Computed values

compound; space group; system; method; remark; result
ScPdSi; Pnma; r2SCAN structure, axes b < a < c; LAK + Boltzmann transport with a constant mean free path; "the same calculation in r2SCAN missed its lab check; so anisotropic that a polycrystal's value can lie far from the mean"; "ordinary Hall coefficient R0 at 295 K in a weak field parallel to a (negative for electron-like carriers) 2.99 ×10⁻¹⁰ m³/C; normal Hall coefficient at 295 K (low field along b, negative for n-type conduction) 0.630 ×10⁻¹⁰ m³/C; ordinary part of the weak-field Hall coefficient at 295 K for H//c (RH < 0 if electron-like) 3.11 ×10⁻¹⁰ m³/C; directionally averaged low-field Hall coefficient R0 at T = 295 K 2.25 ×10⁻¹⁰ m³/C"
bare TiN(100) slab; -; reaction APTES → Si(OEt)2(C3H8N)* + OEt* (APTES = (3-aminopropyl)triethoxysilane), 1.16 nm² supercell, gas pressure 10 Pa; transition-state theory on r2SCAN+rVV10; "this method missed its lab check on sticking probabilities; crowded by its periodic images; the product is barely a minimum"; log10 kr (reverse reaction, kr in s⁻¹) at 250 °C 12.0
Mo3Si; Pm-3n; off-center O on Mo's site; r2SCAN meta-GGA; not checked against measurements; "formation energy relative to the most stable O site in the extreme Mo-rich limit, where a native defect has zero formation energy 0.82 eV; formation energy relative to the most stable O site in the extreme Si-rich limit, where a native defect has zero formation energy 0.00 eV; ΔEf relative to the most stable O site (midpoint chemical potentials) 0.00 eV"
α-quartz silicon(IV) oxide; -; defect pair of a vacant O site and a vacant O site, charge +2, atom: Si with 2 O at 1.57 to 1.59 Å and 1 Si at 2.41 Å, 1.3 Å from the defect; r2SCAN meta-GGA; the vacancy's electrons may be shared out unevenly; "ground-state partial charge on silicon from Bader analysis 1.81 e; Bader charge difference Δq of Si (defective minus pristine crystal) -1.42 e"
gas-phase reaction [AlH2(OMe)]2 → 2 AlH2(OMe); -; -; r2SCAN-D4//PBE0-D3(BJ); not checked against measurements; dissociation enthalpy (T = 298 K) 247.4 kJ mol⁻¹
two H sitting in one O vacancy of amorphous In-Ga-Zn oxide having In:Ga:Zn = 3:2:1; -; site average; DD-PBE0; "a learned potential made the glass; not checked against measurements"; "vacancy-filling energy per H relative to H2 gas, with charge 0 empty and 0 filled and the Fermi energy at the conduction-band minimum (negative if favorable) 0.12 eV; vacancy-filling energy per H relative to H2 gas, with charge +2 empty and 0 filled and the Fermi energy at the conduction-band minimum (negative if favorable) -0.17 eV"
h-boron nitride; P6_3/mmc; B-site Ge; HSE06 hybrid DFT; this method missed its lab check; "upper limit of the stable charge-state range 1 e; lower limit of the stable charge states -1 e"
AlN(10-10), with one F on each top Al and one H on each top N; -; -; PBEsol ΔSCF on r2SCAN+rVV10 geometries; "its lab check passed, but had no case like this; its calibration, in a metal, may not carry over"; vacuum-referenced Al 2p3/2 XPS binding energy of the interior component at a depth of roughly 6 Å (calibrated to a single measured peak) 79.81 eV
Si(001)-2x1:H; -; reaction H* + H* → H2(g) (recombinative desorption) with one atom from each of two neighbouring top atoms that aren't dimerised (GeH-H and GeH-H), 2.36 nm² surface cell; RPBE//r2SCAN+rVV10; "r2SCAN+rVV10 missed its lab check on barriers; a lower path may exist"; "activation energy Ea 1.96 eV; reverse reaction barrier relative to the adsorbed product state 2.34 eV"
one CO molecule on free-standing nanoporous graphene (one C6 ring removed, 6 pore-edge C atoms replaced by O); -; bound by physisorption; r2SCAN+rVV10; -; "O-C bond length in the molecule 1.135 Å; maximal single-atom displacement in the host sheet 0.02 Å; total spin moment Ms 0.00 Bohr magnetons"
MgSiO3 glass; -; reaction Si-O + HF → Si-F + H-O of one molecule with one Si-O bond, typical-bond average, N = 3; PBE0-D3(BJ) on r2SCAN+rVV10 geometries; "the same calculation in r2SCAN+rVV10 missed its lab check on reaction energies; a learned potential made the glass; the search is unsure in glasses with a metal; many such bonds gave no path; at some sites the attacked bond doesn't fully break; at some sites the search may have missed a lower form"; reaction energy relative to the gas-phase molecule and the pristine glass (negative = exothermic) -0.23 eV
monoclinic HfO2, space group P21/c, doped with barium (3.12% of cation sites) and containing 1.56% compensating oxygen vacancies; -; film constrained in plane to the (001) net of the polar phase, biaxially strained by -3%, own lowest-energy orientation, alloy modeled by one Hf31BaO63 SQS; HSE06 on r2SCAN+rVV10 geometries; not checked against measurements; "energy of the highest filled state with respect to the polar Pca2_1 film's, with the anions as the alignment reference -0.11 eV; lowest unoccupied level relative to that of the polar Pca21 film, aligned at the anions -0.14 eV"
(0001) surface of β-Si3N4 with NH2 and NH coverages of 6.0 and 6.0 nm⁻²; -; "Hf atom (in C6H19HfN4; bonded to 3 N, and to 2 N of the surface) of the adsorbed product of the step N-Hf(NEtMe)3* + N2H4 → N-Hf(NEtMe)2(NHNH2)* + HNEtMe (earlier: Hf(NEtMe)4 binds at N-H and loses NEtMe as HNEtMe), 0.67 nm⁻² coverage"; r2SCAN on r2SCAN+rVV10 geometries; the product may have lower forms; "initial-state Bader charge of Hf (no core hole) 2.40 e; Bader charge on core-ionised Hf, counting the hole's positive charge 2.40 e; number of electrons gained by the adsorbate on core-hole formation from Bader analysis, which overestimates the charge transfer 0.35"
an isolated pair of neutral Sr and In atoms; -; lowest electronic state found, spin-unrestricted; scalar-relativistic r2SCAN; -; "twice the total spin projection (2S_z) at 0.7 Å 3; twice the total spin projection (2S_z) at 0.8 Å 1; twice the total spin projection (2S_z) at 0.9 Å 1; twice the total spin projection (2S_z) at 1 Å 1; twice the total spin projection (2S_z) at 1.1 Å 1; twice the total spin projection (2S_z) at 1.2 Å 1"
the reaction Ni(Me-amd)2* → Ni(Me-amd)* + Me-amd* on Si-terminated NiSi2(111); -; Me-amd: N,N'-dimethylacetamidinate; optB88-vdW//rev-vdW-DF2; the same calculation in rev-vdW-DF2 missed its lab check; "activation barrier relative to the adsorbed reactant 0.55 eV; energy of the activated complex relative to the reactant in the gas phase -3.55 eV"
gas-phase reaction e + IrBr2 → IrBr + Br⁺ + 2e; -; -; r2SCAN-D4//ωB97X-D3(BJ); "not checked against measurements; includes a large, rough spin-orbit shift"; 0 K thermochemical threshold energy 15.49 eV
gaseous AlClBr; -; name: bromochloroaluminium; ωB97M-V without VV10//ωB97X-D3(BJ); not checked against measurements; orientationally averaged static electronic polarizability 10.2 Å3
SiF overlayer on tetragonal WSi2(112) with Si termination; -; surface cell area 1.24 nm²; rev-vdW-DF2; -; "Φ at 0.8 adsorbates per nm² 4.75 eV; Δq_Bader per adsorbate (mean, negative for electron gain) at 0.8 nm⁻² -0.06 e; Φ at 9.6 adsorbates per nm² 6.31 eV; Δq_Bader per adsorbate (mean, negative for electron gain) at 9.6 nm⁻² 0.01 e; Φ at 10.5 adsorbates per nm² 6.40 eV"
TS of the ligand exchange Rh(CH2CHCH2)(CO)2(g) + SiH2Cl2(g) → RhCl(CO)2(g) + SiH2ClCH2CHCH2(g); -; step 2 of 2 along the singlet reaction coordinate; ωB97X-D3(BJ); -; "absolute frequency of the imaginary mode 170 cm⁻¹; d(Rh–Si) of the additional bond between the reactants 2.53 Å; Mayer bond index of the additional Rh–Si bond joining the two reactants 0.46; sum of Hirshfeld charges on the atoms of the first reactant 0.37 e"
the reaction Rh(C2H5)F* → Rh(C2H5)* + F* on Al/Rh-terminated RhAl(110); -; -; RPBE//rev-vdW-DF2; this method puts whole depositions too far uphill; ΔrE for separately adsorbed species -0.41 eV
free-standing (111) slab of polar orthorhombic (Pca21) ZrO2 with 5 cation layers; -; unpassivated film, in-plane lattice biaxially strained by -3%, c is the polar axis, surface names follow its pre-relaxation polarization; r2SCAN+rVV10; "not checked against measurements; the film left that phase as it relaxed, and what it became depends on the search"; "mean Bader charge of the cations in cation layer 1 from the face the polarization points toward 2.68 e; mean Bader charge of the cations in cation layer 2 from the face the polarization points toward 2.69 e; mean Bader charge of the cations in cation layer 3 from the face the polarization points toward 2.69 e; mean Bader charge of the cations in cation layer 4 from the face the polarization points toward 2.69 e; mean Bader charge of the cations in cation layer 5 from the face the polarization points toward 2.68 e"
InGaZnO4 in the amorphous phase; -; "Ga atom (neighbours O at 1.91, 1.95, 2.06 and 2.06 Å; H at 1.57 Å; nearest metal Ga at 2.94 Å; 1.57 Å from the defect) at an O vacancy holding one H (charge +1; as H on metal; the missing O was bonded to 2 Ga and 1 Zn; nearest metals Ga at 1.9 Å, Zn at 2.4 Å, Ga at 2.9 Å, Ga at 3.0 Å and In at 3.5 Å)"; LAK ΔSCF on r2SCAN geometries; "not checked against measurements; a learned potential made the glass; without the cell's charged background, about 0.2 eV higher per unit of positive charge"; core-electron binding energy shift ΔCEBE of Ga 2p from the Ga mean in the defect-free film -0.31 eV
elementary step COOH* → CO2* + H* on Si-terminated MoSi2(10-11) (hexagonal phase); -; -; RPBE//rev-vdW-DF2; the surface itself rearranges; activation barrier relative to the adsorbed reactant 0.88 eV
Si(001) 2×1 surface without co-adsorbates; -; reaction Cl* + H* → HCl(g) (recombinative desorption) at neighbouring atoms of two dimers in one row (Ge-Cl and Ge-H), 2.36 nm² surface cell; r2SCAN+rVV10; "not checked against measurements; a state with two lone dangling bonds may have a lower, spin-polarized form"; "reaction energy with products at infinite separation 1.86 eV; reaction energy, final state = products on the surface before desorption 1.43 eV; energy needed to release the adsorbed product into the gas phase 0.42 eV"